Compound	Case	Method	Remark	Result
wurtzite GaN	Fe_{Ga}–Mg_{Ga} pair, charge 0, spin 2, about Cs symmetry, nucleus: Ga with 4 N at 1.93 to 1.96 Å, 3.2 Å from the atom with the most spin, mean of 2 alike	DFT-HSE06	-	⁶⁹Ga quadrupolar coupling constant CQ 10.9 MHz; asymmetry parameter η 0.60; net unpaired spin inside the atomic Voronoi polyhedron 0.017 electrons; integrated s spin density inside the atomic PAW sphere 0.004 electrons; spin-up minus spin-down p occupation in the atom's PAW sphere 0.014 electrons
yttrium-doped HfO2 in the polar Pca2_1 phase, Y on 6.25% of cation sites with compensating V_O on 1.56% of O sites	εxx = εyy = -2% referred to the polar phase's (001) plane, this phase's own lowest-energy orientation, one SQS realization, Hf30Y2O63	DFT-r2SCAN	not checked against measurements	short lattice constant of the pseudocubic cell 4.945 Å; intermediate pseudocubic lattice parameter 5.156 Å; longest edge of the pseudocubic cell 5.282 Å